Calculated properties

Task: estimate the binary-encounter-Bethe (BEB) theory on G0W0 levels//ωB97X-D3(BJ) result for gaseous Zn(NCO) (name: (isocyanato)zinc) (remark: not checked against measurements).
Answer: electron energy at the ionization cross section maximum 93 eV

Q: What does r²SCAN give for an interstitial W atom ($\mathrm{W_{i}}$) in sapphire (aluminium oxide) (net spin 0 μB at charge 0 and 1 μB at charge -1) (remark: a lower electronic state was found; one charge is never the lowest (negative U); one vibration describes it poorly; from an extrapolated curve; such barriers missed their lab check, and real ones can be far lower)?
A: The classical electron trapping barrier from configuration-coordinate potential energy curves, defect charge 0 before capture is 0.82 eV, the activation barrier for capture of an electron at charge 0, Marcus model is 0.41 eV and the Marcus activation energy for hole capture by the defect in charge state -1 is 1.35 eV.